Calculated properties

PBEsol predicts that hexagonal Mg3Au [P-6m2, #187] has a density of 5.483 g/cm³, a mean distance to the nearest neighbour of 2.866 Å, a lattice constant a of 3.187 Å, a lattice constant c of 9.294 Å and a mean distance from the Mg site to its 12 nearest neighbours of 3.112 Å.

PBEsol gives a 2D sheet of tungsten telluride (WTe2) (uniaxial strain of +2% in the sheet plane, transverse to the shortest primitive vector) a lattice constant a of 3.397 Å, a lattice constant b of 6.365 Å, a mean distance to the nearest neighbour of 2.727 Å, a height between the outermost atoms of 4.141 Å, a shortest distance from W to its first shell of neighbours of 2.686 Å and a longest distance from W to its first shell of neighbours of 2.850 Å.

PW91 gives hexagonal ScInSe3 [P6_3/mmc, #194] a volume of 27.4 Å³/atom.

GFN1-xTB (tight binding) gives white tin (tin) (-2.4% strain along the [110] axis, no transverse cell relaxation) an energy relative to the unstrained cell of 6.668 meV/atom and a uniaxial stress, positive in tension of -4.042 GPa.